Computed values

According to transition-state theory on RPBE//r2SCAN+rVV10, the etch step (*O)3Si(OH) + HCl(g) → (*O)2SiCl(OH) + *OH (HCl breaking the Si-O back bond) on amorphous SiO₂ with 1.4 × 10¹⁴ free OH groups/cm² (Si site with initial Si-O bond lengths of 1.62, 1.63, 1.65 and 1.66 Å, cleavage of the 1.66 Å bond, 1.45 nm² surface cell) (remark: r2SCAN+rVV10 missed its lab check on barriers; one patch of a glass that a learned potential made; one site of one small amorphous model; the surface is metastable, as it has a lower form) has a log10 of the elementary-step rate per free surface site in s⁻¹ from the gas at p = 1 Torr and T = 25 °C of -13.7, a log10 of the elementary-step rate per free surface site in s⁻¹ from the gas at p = 1 Torr and T = 250 °C of -6.8 and a log10 of the elementary-step rate per free surface site in s⁻¹ from the gas at p = 1 Torr and T = 600 °C of -3.0.